DFT results

We ran HSE06-D3(BJ)//r2SCAN+rVV10 on the reaction Zn-O-H* + SiH3(NiPr2) → Zn-O-SiH3* + HNiPr2 (next cycle's ligand exchange; following O-H* + ZnMe2 → O-ZnMe* + CH4 and then O-ZnMe* + H2O → O-Zn(OH)* + CH4; the grafted Zn is bonded to one O and one OH of the surface) on hydroxylated α-cristobalite SiO$_{2}$(101) (single silanols, 4.9 OH/nm²) (lateral cell size 1.63 nm²) (remark: r2SCAN+rVV10 missed its lab check on barriers; a barrierless path may exist; a lower path may exist; the reference surface relaxed to a lower form) and found that its activation barrier (from the adsorbed state) is 0.53 eV, its transition-state energy (relative to the separated reactants) is -0.25 eV, its reverse barrier (from the adsorbed products) is 0.80 eV and its overall barrier (largest rise from any state to a later one, desorption included) is 0.53 eV.